First-principles data

transition-state theory with Eckart tunneling on PW6B95-D3(BJ)//ωB97X-D3(BJ) predicts that the gas-phase reaction Hf(CH3O)3Cp + Si(NH2)4 → Hf(CH3O)2(NH2)Cp + Si(NH2)3(OCH3) (second reactant: a molecular model of an amino group; surface modeled: silicon nitride) (remark: not checked against measurements; another of the model's groups binds in the highest saddle, which may lie too low; overstated, as the saddle lies below the reactants) has a log₁₀ of the second-order rate constant (cm³ molecule⁻¹ s⁻¹) in the infinite-pressure limit at 100 °C of -15.8, a log₁₀ of the second-order rate constant (cm³ molecule⁻¹ s⁻¹) in the infinite-pressure limit at 200 °C of -16.1, a log₁₀ of the second-order rate constant (cm³ molecule⁻¹ s⁻¹) in the infinite-pressure limit at 300 °C of -16.2 and a log₁₀ of the second-order rate constant (cm³ molecule⁻¹ s⁻¹) in the infinite-pressure limit at 400 °C of -16.2. r2SCAN+rVV10//rev-vdW-DF2 predicts that the reaction Ru(C6H6)(chd)* → Ru(chd)* + C6H6* on Ru(10-15) (chd: 1,3-cyclohexadiene) (remark: this method puts whole depositions too far uphill) has a reaction energy at infinite separation of the adsorbed species of -2.04 eV. ωB97M-V//ωB97X-D3(BJ) predicts that the gas-phase dissociation Ti(NMe2)(OH)3⁻ → Ti(NMe2)(OH)2 + OH⁻ (remark: not checked against measurements) has a ΔE_diss(0 K) of 3.26 eV. G0W0@r2SCAN + r2SCAN relaxation energies gives the Ni_i defect in c-boron nitride (remark: a lower state may be missing; less sure for a partly filled d or f shell; the host's gap may be too narrow; not converged with the cell's size; not checked against measurements) a (0/+) charge transition level above the VBM of 2.33 eV. LAK ΔSCF on r2SCAN geometries gives an In atom (with a share of the trapped electrons; neighbours O at 2.10, 2.17, 2.20 and 2.34 Å; nearest metal In at 2.80 Å; 3.9 Å from the defect) at interstitial H (charge -1; as a hydroxyl; nearest metals Zn at 2.5 Å, In at 2.7 Å, Ga at 2.9 Å, In at 3.0 Å and In at 3.0 Å) in InGaZnO4 (amorphous, quench rate = 270 K/ps) (remark: not checked against measurements; a learned potential made the glass; it may ionize in a larger cell; metals trap two of the electrons, and in HSE06 such forms are almost never as stable as charge +1; without the cell's charged background, about 0.2 eV higher per unit of positive charge) an In 3d core-level shift (CLS) from the mean In binding energy in the pristine film of -0.57 eV. transition-state theory on r2SCAN+rVV10 gives the reaction H2 → H* + H* (with one H going to the surface's N) on bare cubic TaN(100), distorted (surface cell area 1.54 nm², p = 10 Pa) (remark: this method missed its lab check on barriers; a structure isn't fully relaxed; the ideal slab's distortion is peculiar to this cell; the product can fall back, so it assumes a further step that takes 1 s; with estimated vibrations) a log10 of the site-normalised net rate (s⁻¹) at 150 °C, parallel reactions not considered of -5.0, a log10 of the site-normalised net rate (s⁻¹) at 250 °C, parallel reactions not considered of -6.0, a log10 of the site-normalised net rate (s⁻¹) at 350 °C, parallel reactions not considered of -6.8 and a log10 of the site-normalised net rate (s⁻¹) at 450 °C, parallel reactions not considered of -7.3. scalar-relativistic r2SCAN predicts that the He + Y system (two neutral atoms in free space) (for the lowest state found, signed by the polarity of the yttrium end) has a dipole at 0.7 Å internuclear separation of 1.28 D, a dipole at 0.8 Å internuclear separation of 1.72 D, a dipole at 0.9 Å internuclear separation of 1.97 D, a dipole at 1 Å internuclear separation of 2.01 D, a dipole at 1.1 Å internuclear separation of 1.56 D and a dipole at 1.2 Å internuclear separation of 1.06 D. transition-state theory with Eckart tunneling on CCSD(T)//ωB97X-D3(BJ) predicts that the gas-phase ligand exchange SiH3N(CH3)2 + SiH3N(CH3)2 → SiH2(N(CH3)2)2 + SiH4 (remark: not checked against measurements) has a log₁₀ of the second-order rate constant (cm³ molecule⁻¹ s⁻¹) in the infinite-pressure limit at 100 °C of -26.8, a log₁₀ of the second-order rate constant (cm³ molecule⁻¹ s⁻¹) in the infinite-pressure limit at 200 °C of -24.6, a log₁₀ of the second-order rate constant (cm³ molecule⁻¹ s⁻¹) in the infinite-pressure limit at 300 °C of -23.2 and a log₁₀ of the second-order rate constant (cm³ molecule⁻¹ s⁻¹) in the infinite-pressure limit at 400 °C of -22.1. detailed balance with unit sticking on r2SCAN+rVV10//rev-vdW-DF2 gives CH3C(CH3)O adsorbed on N/Ti-terminated TiN(100) (remark: the same calculation in rev-vdW-DF2 missed its lab check on binding energies) a base-10 logarithm of the desorption rate constant in s⁻¹ at 200 °C of 4.9, a base-10 logarithm of the desorption rate constant in s⁻¹ at 300 °C of 7.2 and a base-10 logarithm of the desorption rate constant in s⁻¹ at 400 °C of 8.8. transition-state theory on rev-vdW-DF2//r2SCAN+rVV10 gives H2 adsorbed on methylated amorphous SiO2 (a model of SiOCH), with 2.8 Si-CH3 and 1.4 OH per nm², carrying the product of O-H* + Ru(dmbd)(CO)3 → O-Ru(CO)3(dmbd·H)* (surface cell area 1.45 nm², p = 10 Pa) (remark: not checked against measurements; one patch of a glass that a learned potential made; the slab may have a lower form) a log10(θ) at adsorption-desorption equilibrium for the intact molecule, 250 °C, reactions ignored of -7.5. r2SCAN+rVV10 gives a 3-layer stack of GaSe in AbbA BccB AbbA stacking (sites lettered from the bottom, anions in capitals) (remark: not checked against measurements) a CBM weight on layer 2 from the bottom of 41 % and a CBM weight on layer 3 from the bottom of 29 %. harmonic transition-state theory on optB88-vdW//rev-vdW-DF2 gives OCHC(O)O(a) → OC(O)CO(a) + H(a) on the Cu(111) facet (remark: the same calculation in rev-vdW-DF2 missed its lab check on barriers) a log₁₀ of the forward rate constant kf (s⁻¹) at 200 °C of 1.3, a log₁₀ of the forward rate constant kf (s⁻¹) at 300 °C of 3.3, a log₁₀ of the forward rate constant kf (s⁻¹) at 400 °C of 4.8 and a log10 of the reverse reaction rate per site in s⁻¹ at unit coverages and 300 °C of 8.8.